Relaxed structures from a DFT study of interstitial W at the 90° Shockley partial in Si (Fd-3m)

They can include metastable forms and reference structures, such as a clean host or a free molecule. Learned potentials proposed many of the starting structures, and made any amorphous part.

The defect in the dipole's cell (Si576W, charge +1, net moment 1 μB), relaxed in r2SCAN:
577
Lattice="18.8433 -18.9121 -0.0004 21.0148 18.9121 -0.0003 0 0 15.3992" pbc="T T T"
Si 16.459 -12.986 0.047
Si 23.084 -12.991 0.045
Si 18.674 -12.2 0.04
Si 25.256 -12.158 0.037
Si 11.932 -9.845 0.032
Si 14.171 -9.045 0
Si 9.705 -5.786 0.047
Si 30.723 5.803 0.041
Si 32.954 6.669 0.049
Si 26.256 9.059 0
Si 28.495 9.859 0.032
Si 15.169 12.17 0.034
Si 21.753 12.213 0.04
Si 17.342 13.002 0.042
Si 23.968 13 0.048
Si 21.01 -16.151 0.102
Si 16.563 -15.345 0.089
Si 7.475 -6.654 0.052
Si 9.694 -3.37 0.068
Si 31.78 -2.89 0.12
Si 5.067 -2.748 0.11
Si 35.368 2.762 0.1
Si 8.647 2.897 0.128
Si 30.737 3.39 0.059
Si 4.342 3.568 0.102
Si 17.244 15.354 0.098
Si 23.871 15.359 0.093
Si 19.42 16.162 0.101
Si 37.951 -0.392 0.188
Si 2.483 0.404 0.192
Si 35.696 0.407 0.245
Si 4.74 -0.392 0.261
Si 31.358 -0.607 0.498
Si 9.089 0.619 0.533
Si 29.079 -0.641 1.378
Si 11.359 0.629 1.422
Si 15.739 -0.396 1.686
Si 17.999 0.397 1.746
Si 24.717 0.418 1.73
Si 26.417 -3.565 1.822
Si 13.146 -3.473 1.822
Si 19.902 -3.541 1.826
Si 28.639 -2.906 1.805
Si 15.446 -2.741 1.816
Si 22.141 -2.735 1.82
Si 22.442 -0.389 1.763
Si 18.28 2.746 1.81
Si 24.985 2.759 1.819
Si 11.776 2.911 1.782
Si 27.281 3.482 1.816
Si 13.991 3.596 1.8
Si 20.514 3.554 1.818
Si 14.052 5.934 1.841
Si 15.297 -9.834 1.929
Si 21.947 -9.844 1.917
Si 28.519 -9.796 1.865
Si 17.528 -9.053 1.917
Si 24.143 -9.038 1.907
Si 30.738 -6.787 1.862
Si 17.56 -6.69 1.875
Si 24.162 -6.694 1.867
Si 13.084 -5.853 1.878
Si 19.793 -5.9 1.867
Si 26.363 -5.911 1.853
Si 20.625 5.912 1.862
Si 27.347 5.863 1.875
Si 16.257 6.705 1.863
Si 22.858 6.703 1.872
Si 9.685 6.799 1.859
Si 16.28 9.049 1.905
Si 22.896 9.066 1.917
Si 11.903 9.808 1.865
Si 18.476 9.855 1.915
Si 25.127 9.851 1.927
Si 17.701 -16.14 2.022
Si 19.897 -15.348 2.019
Si 13.098 -13.009 1.979
Si 19.788 -12.992 1.971
Si 15.324 -12.204 1.967
Si 21.986 -12.198 1.963
Si 10.816 -9.023 1.958
Si 10.826 -6.618 1.96
Si 32.916 -5.98 1.964
Si 6.318 -5.885 1.983
Si 32.86 -3.647 2.034
Si 6.244 -3.513 2.022
Si 34.99 -2.759 2.032
Si 8.465 -2.648 2.03
Si 31.979 2.671 2.012
Si 5.439 2.769 2.038
Si 34.198 3.533 2.012
Si 7.567 3.661 2.041
Si 7.507 5.992 1.968
Si 29.603 6.632 1.957
Si 29.612 9.037 1.958
Si 18.441 12.209 1.961
Si 25.105 12.221 1.968
Si 20.639 13.004 1.971
Si 20.535 15.36 2.018
Si 22.732 16.153 2.026
Si 1.414 -0.399 2.111
Si 39.023 0.412 2.105
Si 34.637 -0.41 2.192
Si 5.805 0.422 2.211
Si 32.364 0.339 2.347
Si 8.085 -0.311 2.393
Si 12.373 -0.303 3.417
Si 28.157 0.292 3.402
Si 25.785 -0.401 3.648
Si 14.667 0.406 3.588
Si 29.655 -3.748 3.746
Si 16.546 -3.54 3.747
Si 23.198 -3.538 3.749
Si 18.807 -2.753 3.743
Si 12.024 -2.645 3.739
Si 19.07 -0.401 3.677
Si 21.323 0.419 3.66
Si 14.997 2.749 3.717
Si 28.479 2.687 3.706
Si 21.602 2.768 3.739
Si 17.219 3.541 3.74
Si 23.863 3.551 3.731
Si 10.773 3.759 3.733
Si 18.638 -9.842 3.847
Si 25.226 -9.824 3.837
Si 20.853 -9.051 3.837
Si 14.172 -9.045 3.85
Si 27.422 -9.047 3.792
Si 14.197 -6.665 3.808
Si 20.882 -6.693 3.797
Si 27.425 -6.726 3.775
Si 29.646 -6.054 3.778
Si 16.451 -5.902 3.794
Si 23.098 -5.893 3.789
Si 25.418 -2.735 3.764
Si 17.322 5.898 3.783
Si 23.961 5.914 3.793
Si 10.778 6.064 3.772
Si 12.998 6.739 3.77
Si 19.536 6.702 3.793
Si 26.211 6.682 3.788
Si 13.002 9.059 3.791
Si 19.569 9.06 3.835
Si 26.254 9.065 3.847
Si 15.197 9.837 3.834
Si 21.784 9.853 3.847
Si 16.565 -15.346 3.939
Si 16.46 -12.987 3.897
Si 23.084 -12.991 3.895
Si 18.674 -12.201 3.89
Si 25.256 -12.158 3.887
Si 11.933 -9.843 3.882
Si 7.474 -6.653 3.902
Si 9.705 -5.786 3.897
Si 9.695 -3.37 3.918
Si 35.371 2.761 3.949
Si 30.783 3.395 3.923
Si 30.731 5.805 3.893
Si 32.96 6.673 3.9
Si 28.495 9.859 3.881
Si 15.168 12.171 3.883
Si 21.753 12.213 3.89
Si 17.342 13.002 3.892
Si 23.968 13 3.899
Si 17.245 15.354 3.947
Si 23.87 15.36 3.944
Si 21.009 -16.151 3.953
Si 31.775 -2.872 3.964
Si 5.067 -2.747 3.96
Si 37.954 -0.392 4.035
Si 2.481 0.403 4.045
Si 8.647 2.897 3.978
Si 4.342 3.568 3.952
Si 19.421 16.163 3.95
Si 4.739 -0.392 4.112
Si 35.701 0.407 4.093
Si 31.341 -0.577 4.319
Si 9.089 0.619 4.383
Si 29.137 -0.637 5.347
Si 11.36 0.629 5.272
Si 15.742 -0.396 5.538
W 27.055 1.115 5.497
Si 28.652 -2.908 5.647
Si 22.329 -0.428 5.588
Si 18.005 0.397 5.599
Si 24.55 0.422 5.59
Si 11.776 2.911 5.632
Si 13.99 3.596 5.649
Si 28.519 -9.796 5.714
Si 30.739 -6.791 5.712
Si 17.551 -6.698 5.725
Si 24.164 -6.697 5.719
Si 13.083 -5.854 5.728
Si 19.783 -5.913 5.716
Si 26.371 -5.933 5.701
Si 19.875 -3.558 5.675
Si 26.443 -3.597 5.667
Si 13.146 -3.473 5.673
Si 22.111 -2.772 5.666
Si 15.447 -2.741 5.667
Si 18.286 2.746 5.661
Si 24.904 2.734 5.664
Si 20.523 3.554 5.673
Si 27.365 3.55 5.667
Si 14.052 5.934 5.69
Si 20.627 5.912 5.714
Si 27.313 5.912 5.729
Si 16.257 6.705 5.712
Si 22.859 6.703 5.725
Si 9.685 6.799 5.709
Si 11.904 9.806 5.714
Si 13.097 -13.013 5.83
Si 19.787 -12.993 5.821
Si 15.323 -12.208 5.817
Si 21.985 -12.199 5.813
Si 15.293 -9.838 5.779
Si 21.946 -9.845 5.768
Si 17.524 -9.059 5.767
Si 10.814 -9.026 5.808
Si 24.143 -9.04 5.758
Si 10.825 -6.62 5.81
Si 32.914 -5.975 5.81
Si 6.318 -5.885 5.833
Si 7.508 5.992 5.818
Si 29.602 6.625 5.807
Si 16.28 9.049 5.754
Si 29.606 9.035 5.808
Si 22.896 9.066 5.767
Si 25.127 9.85 5.778
Si 18.476 9.855 5.765
Si 18.44 12.209 5.811
Si 25.105 12.221 5.818
Si 20.638 13.004 5.82
Si 17.699 -16.141 5.874
Si 19.895 -15.349 5.87
Si 32.856 -3.64 5.877
Si 6.244 -3.513 5.872
Si 34.99 -2.758 5.88
Si 8.465 -2.648 5.88
Si 31.993 2.656 5.872
Si 5.439 2.769 5.888
Si 34.204 3.529 5.866
Si 7.568 3.66 5.891
Si 20.534 15.36 5.869
Si 22.731 16.153 5.876
Si 1.411 -0.399 5.963
Si 34.635 -0.411 6.036
Si 39.017 0.41 5.959
Si 5.806 0.422 6.061
Si 8.086 -0.311 6.242
Si 32.353 0.317 6.195
Si 12.373 -0.303 7.267
Si 28.09 0.241 7.423
Si 14.668 0.407 7.438
Si 19.075 -0.403 7.531
Si 25.688 -0.392 7.469
Si 21.332 0.415 7.545
Si 27.421 -9.053 7.644
Si 20.879 -6.694 7.646
Si 27.424 -6.734 7.63
Si 29.645 -6.066 7.629
Si 16.45 -5.903 7.645
Si 23.094 -5.892 7.637
Si 29.655 -3.764 7.591
Si 16.546 -3.541 7.599
Si 23.192 -3.537 7.597
Si 18.808 -2.754 7.599
Si 25.411 -2.739 7.559
Si 12.024 -2.645 7.59
Si 14.998 2.75 7.566
Si 28.447 2.67 7.595
Si 21.609 2.766 7.595
Si 17.22 3.541 7.59
Si 23.872 3.552 7.617
Si 10.774 3.759 7.583
Si 17.322 5.898 7.632
Si 23.963 5.916 7.646
Si 10.779 6.064 7.622
Si 12.998 6.739 7.62
Si 19.536 6.702 7.644
Si 13.002 9.059 7.641
Si 16.458 -12.988 7.748
Si 23.083 -12.993 7.745
Si 18.673 -12.202 7.741
Si 25.255 -12.16 7.737
Si 11.93 -9.847 7.732
Si 18.637 -9.843 7.698
Si 25.224 -9.827 7.687
Si 20.852 -9.051 7.688
Si 14.169 -9.047 7.699
Si 14.195 -6.667 7.658
Si 9.705 -5.786 7.747
Si 30.722 5.797 7.745
Si 26.211 6.688 7.676
Si 32.954 6.667 7.749
Si 19.569 9.06 7.685
Si 26.254 9.069 7.702
Si 15.196 9.838 7.683
Si 21.784 9.853 7.697
Si 28.495 9.86 7.734
Si 15.167 12.173 7.731
Si 21.753 12.213 7.739
Si 17.341 13.002 7.742
Si 23.968 13 7.749
Si 21.008 -16.152 7.803
Si 16.563 -15.347 7.793
Si 7.475 -6.652 7.752
Si 9.695 -3.37 7.768
Si 31.774 -2.887 7.817
Si 5.067 -2.748 7.81
Si 35.369 2.759 7.807
Si 8.648 2.897 7.828
Si 30.767 3.381 7.75
Si 4.341 3.567 7.802
Si 17.242 15.354 7.797
Si 23.87 15.359 7.793
Si 19.419 16.162 7.801
Si 37.945 -0.394 7.89
Si 2.481 0.403 7.894
Si 35.687 0.402 7.949
Si 4.739 -0.392 7.962
Si 31.331 -0.603 8.176
Si 9.091 0.619 8.233
Si 11.361 0.63 9.123
Si 29.096 -0.657 9.24
Si 15.742 -0.396 9.387
Si 24.646 0.427 9.409
Si 26.363 -5.921 9.543
Si 26.414 -3.579 9.504
Si 13.146 -3.473 9.523
Si 19.896 -3.543 9.527
Si 28.643 -2.943 9.498
Si 15.447 -2.741 9.518
Si 22.131 -2.737 9.518
Si 22.398 -0.386 9.464
Si 18.004 0.397 9.453
Si 18.283 2.745 9.512
Si 24.971 2.76 9.53
Si 11.776 2.912 9.482
Si 27.267 3.482 9.51
Si 13.992 3.596 9.5
Si 20.518 3.552 9.524
Si 14.053 5.935 9.541
Si 15.293 -9.838 9.629
Si 21.945 -9.845 9.618
Si 28.52 -9.799 9.566
Si 17.525 -9.055 9.617
Si 24.141 -9.04 9.607
Si 30.74 -6.794 9.565
Si 17.556 -6.692 9.575
Si 24.16 -6.696 9.567
Si 13.084 -5.853 9.579
Si 19.789 -5.902 9.567
Si 20.626 5.911 9.564
Si 27.34 5.863 9.579
Si 16.257 6.705 9.562
Si 22.857 6.704 9.577
Si 9.685 6.797 9.56
Si 16.28 9.049 9.603
Si 22.895 9.067 9.617
Si 11.904 9.803 9.566
Si 18.476 9.855 9.615
Si 25.126 9.852 9.632
Si 17.699 -16.142 9.725
Si 19.895 -15.349 9.72
Si 13.093 -13.015 9.68
Si 19.787 -12.994 9.671
Si 15.32 -12.208 9.667
Si 21.984 -12.199 9.663
Si 10.814 -9.024 9.658
Si 10.826 -6.619 9.66
Si 32.915 -5.979 9.662
Si 6.318 -5.885 9.683
Si 32.857 -3.646 9.732
Si 6.245 -3.513 9.721
Si 34.988 -2.76 9.732
Si 8.466 -2.648 9.73
Si 31.968 2.655 9.723
Si 5.439 2.768 9.738
Si 34.188 3.525 9.716
Si 7.567 3.66 9.74
Si 7.507 5.991 9.668
Si 29.598 6.629 9.657
Si 29.61 9.035 9.658
Si 18.44 12.209 9.661
Si 25.105 12.222 9.668
Si 20.638 13.003 9.67
Si 20.533 15.359 9.718
Si 22.731 16.152 9.726
Si 1.411 -0.4 9.812
Si 39.017 0.41 9.807
Si 34.616 -0.415 9.894
Si 5.806 0.422 9.91
Si 8.086 -0.311 10.092
Si 32.329 0.314 10.059
Si 12.376 -0.304 11.117
Si 28.016 0.325 11.162
Si 25.73 -0.394 11.302
Si 14.671 0.406 11.29
Si 16.55 -3.539 11.449
Si 23.196 -3.532 11.447
Si 18.811 -2.751 11.448
Si 25.415 -2.738 11.427
Si 12.025 -2.645 11.44
Si 19.076 -0.399 11.386
Si 21.327 0.413 11.392
Si 14.998 2.749 11.417
Si 28.401 2.664 11.43
Si 21.605 2.763 11.446
Si 17.22 3.54 11.441
Si 10.773 3.759 11.433
Si 18.638 -9.842 11.547
Si 25.224 -9.825 11.537
Si 14.169 -9.047 11.549
Si 20.852 -9.05 11.537
Si 27.419 -9.048 11.491
Si 14.197 -6.666 11.508
Si 20.881 -6.691 11.496
Si 27.42 -6.727 11.474
Si 29.643 -6.066 11.479
Si 16.451 -5.902 11.495
Si 23.095 -5.889 11.487
Si 29.653 -3.764 11.453
Si 23.865 3.557 11.455
Si 17.322 5.897 11.482
Si 23.968 5.917 11.496
Si 10.778 6.064 11.473
Si 12.998 6.739 11.471
Si 19.536 6.7 11.495
Si 26.224 6.679 11.507
Si 13.001 9.059 11.493
Si 19.57 9.059 11.535
Si 26.255 9.06 11.549
Si 15.197 9.836 11.533
Si 21.784 9.852 11.548
Si 16.559 -15.347 11.641
Si 16.457 -12.988 11.598
Si 23.083 -12.992 11.595
Si 18.673 -12.202 11.59
Si 25.255 -12.159 11.586
Si 11.93 -9.847 11.582
Si 7.475 -6.653 11.602
Si 9.705 -5.786 11.597
Si 9.695 -3.37 11.618
Si 30.733 3.383 11.608
Si 30.721 5.799 11.594
Si 32.951 6.667 11.599
Si 28.494 9.86 11.582
Si 15.168 12.17 11.582
Si 21.753 12.212 11.59
Si 17.341 13.002 11.592
Si 23.968 13 11.6
Si 17.242 15.354 11.648
Si 23.87 15.359 11.644
Si 21.01 -16.152 11.653
Si 31.776 -2.89 11.671
Si 5.067 -2.748 11.659
Si 37.945 -0.393 11.736
Si 2.482 0.403 11.743
Si 35.363 2.759 11.654
Si 8.647 2.897 11.678
Si 4.342 3.568 11.652
Si 19.419 16.162 11.651
Si 4.739 -0.392 11.811
Si 35.686 0.403 11.795
Si 31.331 -0.61 12.061
Si 9.09 0.619 12.082
Si 29.069 -0.623 12.985
Si 11.36 0.629 12.971
Si 15.746 -0.396 13.241
Si 28.644 -2.902 13.343
Si 22.409 -0.385 13.306
Si 18.009 0.396 13.307
Si 24.666 0.412 13.256
Si 11.775 2.911 13.332
Si 13.989 3.596 13.349
Si 28.517 -9.793 13.416
Si 30.737 -6.79 13.417
Si 17.558 -6.691 13.424
Si 24.162 -6.693 13.416
Si 13.085 -5.852 13.428
Si 19.791 -5.9 13.416
Si 26.366 -5.922 13.396
Si 26.429 -3.583 13.359
Si 13.148 -3.472 13.373
Si 19.898 -3.541 13.376
Si 15.449 -2.741 13.368
Si 22.133 -2.734 13.368
Si 18.286 2.745 13.363
Si 24.973 2.755 13.368
Si 27.273 3.491 13.365
Si 20.522 3.552 13.376
Si 14.052 5.934 13.391
Si 20.63 5.911 13.415
Si 27.34 5.869 13.426
Si 16.256 6.705 13.412
Si 22.862 6.703 13.427
Si 9.684 6.802 13.41
Si 11.902 9.806 13.417
Si 13.095 -13.013 13.529
Si 19.788 -12.993 13.521
Si 15.322 -12.207 13.516
Si 21.985 -12.198 13.513
Si 15.295 -9.836 13.479
Si 21.946 -9.844 13.467
Si 17.527 -9.054 13.467
Si 10.815 -9.022 13.508
Si 24.142 -9.037 13.457
Si 10.827 -6.618 13.51
Si 32.916 -5.984 13.513
Si 6.318 -5.886 13.532
Si 7.507 5.992 13.517
Si 29.598 6.633 13.506
Si 16.28 9.049 13.454
Si 29.611 9.037 13.507
Si 22.897 9.066 13.468
Si 25.129 9.848 13.479
Si 18.476 9.855 13.465
Si 18.441 12.209 13.51
Si 25.106 12.219 13.518
Si 20.638 13.004 13.52
Si 17.699 -16.141 13.572
Si 19.896 -15.348 13.568
Si 32.859 -3.653 13.582
Si 6.245 -3.513 13.571
Si 34.988 -2.759 13.582
Si 8.465 -2.648 13.579
Si 31.964 2.663 13.569
Si 5.44 2.769 13.587
Si 34.186 3.528 13.564
Si 7.568 3.661 13.59
Si 20.534 15.36 13.568
Si 22.731 16.153 13.576
Si 1.411 -0.399 13.66
Si 34.628 -0.411 13.745
Si 39.017 0.411 13.655
Si 5.806 0.422 13.76
Si 8.086 -0.311 13.941
Si 32.351 0.326 13.911
Si 12.371 -0.304 14.966
Si 28.04 0.329 14.962
Si 14.664 0.406 15.137
Si 19.091 -0.4 15.238
Si 25.753 -0.392 15.154
Si 21.352 0.409 15.244
Si 27.419 -9.043 15.345
Si 20.883 -6.69 15.345
Si 27.419 -6.72 15.33
Si 29.64 -6.051 15.329
Si 16.453 -5.901 15.344
Si 23.098 -5.886 15.336
Si 29.648 -3.745 15.296
Si 16.552 -3.538 15.299
Si 23.201 -3.529 15.295
Si 18.814 -2.75 15.298
Si 25.421 -2.733 15.277
Si 12.023 -2.645 15.289
Si 14.995 2.749 15.265
Si 28.407 2.666 15.279
Si 21.612 2.761 15.297
Si 17.216 3.541 15.288
Si 23.874 3.551 15.3
Si 10.773 3.759 15.283
Si 17.321 5.898 15.331
Si 23.972 5.913 15.346
Si 10.778 6.064 15.321
Si 12.998 6.739 15.321
Si 19.535 6.702 15.342
Si 13.002 9.059 15.342
Si 18.639 -9.84 15.397
Si 25.225 -9.824 15.386
Si 20.854 -9.048 15.387
Si 14.198 -6.665 15.358
Si 26.226 6.677 15.357
Si 19.569 9.06 15.385
Si 15.197 9.836 15.384
Si 21.784 9.853 15.396
